Simulation summary

formula	space group	case	theory	result	observed
AgGaTe2	R-3m	-	DFT-PBEsol	density 7.543 g/cm³; mean distance to the nearest neighbour 2.873 Å; lattice constant a 4.072 Å; lattice constant c 19.90 Å; mean distance from the Ag site to its 6 nearest neighbours 2.886 Å	AgGaTe2 (chalcopyrite, I-42d): density = 6.05 g/cm³ (X-ray)
HGaO2	Pa-3	-	DFT-PBE	density 5.490 g/cm³; mean distance to the nearest neighbour 1.412 Å; lattice constant a 4.990 Å; shortest distance from Ga to another atom 2.052 Å	HGaO2 (orthorhombic, Pnma): density = 5.23 g/cm³ (298 K)
Cd7Si	P4/mmm	-	DFT-PBEsol	density 8.261 g/cm³	-
Na	Im-3m	-	DFT-PBE	density 1.022 g/cm³	density = 0.968 g/cm³ (near STP)
CdGe2HfO5	P3m1	-	rVV10	density 6.307 g/cm³; mean distance to the nearest neighbour 2.122 Å; lattice constant a 3.348 Å; lattice constant c 14.00 Å; mean distance from the Cd site to its 3 nearest neighbours 2.101 Å	-
RbSn2AsBr2	P-6m2	-	DFT-PBEsol	density 4.959 g/cm³; mean distance to the nearest neighbour 3.112 Å; lattice constant a 4.204 Å; lattice constant c 12.20 Å; mean distance from the Sn site to its 7 nearest neighbours 3.136 Å	-
SrGeF2I2	R-3m	-	rev-vdW-DF2	density 4.734 g/cm³; mean distance to the nearest neighbour 2.813 Å; lattice constant a 4.092 Å; lattice constant c 32.81 Å; mean distance from the Sr site to its 6 nearest neighbours 3.175 Å	-
GePb5C5Sn	Cm	-	DFT-PBEsol	density 9.004 g/cm³; mean distance to the nearest neighbour 2.280 Å; lattice constant a 6.639 Å; lattice constant b 11.48 Å; lattice constant c 6.596 Å; β of the conventional cell 109.2 °	-
tetragonal Fe2B	I4/mcm	-	DFT-PBE	density 7.544 g/cm³; mean distance to the nearest neighbour 2.144 Å; lattice constant a 5.049 Å; lattice constant c 4.231 Å; mean distance from the Fe site to its 15 nearest neighbours 2.488 Å	density = 7.43 g/cm³, a = 5.11, c = 4.249 Å (CuAl2 type)
zinc-blende AlP	-	+2% biaxial strain in the (001) plane	DFT-PBEsol	density 2.311 g/cm³; mean distance to the nearest neighbour 2.383 Å; shortest distance from P to its first shell of neighbours 2.383 Å; longest distance from P to its first shell of neighbours 2.383 Å; strain normal to the (001) plane -2.123 %	unstrained AlP (cubic, F-43m): density = 2.4 g/cm³ (300 K)
ordered NbAs0.25P0.75	Fdd2	-	DFT-PBEsol	density 7.028 g/cm³; mean distance to the nearest neighbour 2.525 Å; lattice constant a 6.674 Å; lattice constant b 6.726 Å; lattice constant c 22.72 Å	-
CoHfO3	R-3	-	DFT-PBE	density 8.094 g/cm³; mean distance to the nearest neighbour 2.049 Å; lattice constant a 5.358 Å; lattice constant c 14.13 Å; mean distance from the Co site to its 6 nearest neighbours 2.157 Å	-
SrCaZrTiO6	F-43m	-	DFT-PBE	density 4.606 g/cm³; mean distance to the nearest neighbour 2.149 Å; lattice constant a 8.058 Å	-
ordered VS1.5Se0.5	P-3m1	-	PBE+D3(BJ)	density 4.486 g/cm³; mean distance to the nearest neighbour 2.361 Å; lattice constant a 3.175 Å; lattice constant c 23.50 Å	-
face-centered cubic Ir	-	-	DFT-PBE	density 22.04 g/cm³; mean distance to the nearest neighbour 2.736 Å; lattice constant a 3.869 Å; mean distance from the Ir site to its 12 nearest neighbours 2.736 Å	density = 22.5 g/cm³ (cubic), a = 3.83 Å (fcc, 298 K)
PdPtS2	Pmmm	Pmmm order with 67% unlike pairs	DFT-PBE	density 7.911 g/cm³; mean distance to the nearest neighbour 2.335 Å	-
InGaAs2	P3m1	-	DFT-PBE	density 5.201 g/cm³; mean distance to the nearest neighbour 2.543 Å; lattice constant a 4.210 Å; lattice constant c 6.955 Å; mean distance from the As site to its 4 nearest neighbours 2.590 Å	-
ScAlGa2N4	Pm	-	DFT-PBE	density 4.565 g/cm³; mean distance to the nearest neighbour 1.948 Å; lattice constant a 5.247 Å; lattice constant b 3.267 Å; lattice constant c 5.675 Å; β of the conventional cell 90.37 °	-
TiBiCo2O6	R3	-	DFT-PBEsol	density 7.346 g/cm³; mean distance to the nearest neighbour 1.964 Å; lattice constant a 5.136 Å; lattice constant c 13.97 Å; mean distance from the Co site to its 6 nearest neighbours 1.994 Å	-
InAlN2	R-3m	-	DFT-PBEsol	density 6.762 g/cm³; mean distance to the nearest neighbour 2.139 Å; lattice constant a 3.076 Å; lattice constant c 15.27 Å; mean distance from the In site to its 6 nearest neighbours 2.288 Å	-
ordered Cd1.5Mg0.5GeO3	P4mm	-	rVV10	density 5.496 g/cm³; mean distance to the nearest neighbour 2.188 Å; lattice constant a 4.113 Å; lattice constant c 10.77 Å; mean distance from the Ge site to its 4 nearest neighbours 2.236 Å	-
NbSiO4	P2	-	DFT (r2SCAN)	density 2.959 g/cm³; mean distance to the nearest neighbour 1.688 Å; lattice constant a 5.600 Å; lattice constant b 6.413 Å; lattice constant c 8.671 Å; β of the conventional cell 90.88 °	-
δ1-MoN	-	-	DFT-PBEsol	density 9.243 g/cm³; mean distance to the nearest neighbour 2.165 Å; lattice constant a 2.843 Å; lattice constant c 2.823 Å; mean distance from the N site to its 6 nearest neighbours 2.165 Å	a = 2.87, c = 2.81 Å (Bh); MoN (hexagonal): density = 9.2 g/cm³ (298 K)
Cr3CN2	Immm	-	DFT-PBEsol	density 6.544 g/cm³; mean distance to the nearest neighbour 1.988 Å; lattice constant a 2.877 Å; lattice constant b 4.011 Å; lattice constant c 8.620 Å; mean distance from the Cr site to its 6 nearest neighbours 2.025 Å	-